Task: estimate the r2SCAN+rVV10 result for P6<sub>3</sub>/mmc CaIn<sub>2</sub>P<sub>2</sub>(10-10) covered by Pm-3m NiAl(110) (remark: this method failed a lab check: work of separation).
Answer: work of separation 0.942 J/m²

Q: What does r2SCAN+rVV10 give for F-43m AlAs(110) covered by Fd-3m ZnCr<sub>2</sub>O<sub>4</sub>(110)?
A: The work of separation is 1.91 J/m², the shortest distance across is 1.81 Å and the interface dipole is -0.489 eV.

Q: What does HSE06 + SOC give for the interface of Zn<sub>0.5</sub>Cd<sub>0.5</sub>Se with Cd<sub>0.625</sub>Mg<sub>0.375</sub>S<sub>0.375</sub>Se<sub>0.625</sub> grown on Zn<sub>0.75</sub>Cd<sub>0.25</sub>Se(001)?
A: The electron barrier from the first layer into the second is 0.0775 eV, the hole barrier from the first layer into the second is 0.427 eV, the calculated first layer's gap is 1.73 eV and the calculated second layer's gap is 2.24 eV.

Task: estimate the DFT-r2SCAN result for the (001) surface of Nb2Mo (space group I4/mmm).
Answer: surface energy 2.67 J/m²

Q: What does r2SCAN+rVV10 with HSE06 band edges give for the R-3c GaF<sub>3</sub>(0001)/Fm-3m SrCl<sub>2</sub>(111) heterojunction?
A: The valence offset (film less substrate) is -3.16 eV and the conduction offset (film less substrate) is -2.05 eV.

Task: estimate the r2SCAN+rVV10 with HSE06 band edges result for the Pbcn CaB<sub>2</sub>O<sub>4</sub>(101)/I4/mmm Rb<sub>2</sub>CaH<sub>4</sub>(001) heterojunction.
Answer: valence offset (film less substrate) -1.78 eV and conduction offset (film less substrate) 1.01 eV

Task: estimate the r2SCAN+rVV10 result for I4/mmm K<sub>2</sub>HgO<sub>2</sub>(001) covered by Fm-3m KF(100).
Answer: work of separation 0.636 J/m², shortest distance across 2.54 Å and interface dipole 0.986 eV

Q: What does DFT-r2SCAN give for Li<sub>2</sub>MgGa (space group F-43m)?
A: The net moment is 0.00 μB per atom.

Task: estimate the r2SCAN+rVV10 result for Fm-3m TiC(100) on I4/mmm Ba3In2O6(001).
Answer: shortest distance across 1.97 Å and interface dipole 2.04 eV

Q: What does r2SCAN+rVV10 give for Fm-3m Mg<sub>2</sub>Sn(111) covered by Fm-3m Al(111)?
A: The shortest distance across is 2.82 Å and the interface dipole is 0.802 eV.

Q: What does r2SCAN+rVV10 give for P-3m1 CaI2(0001) on Pnma Ca3SiO(110)?
A: The work of separation is 0.284 J/m², the shortest distance across is 2.79 Å and the interface dipole is 0.330 eV.

Task: estimate the r2SCAN+rVV10 result for P63/mmc Ti2AlN(0001) on Pm-3m Cu3Au(111).
Answer: work of separation 4.18 J/m², shortest distance across 2.51 Å and contact potential -0.0914 eV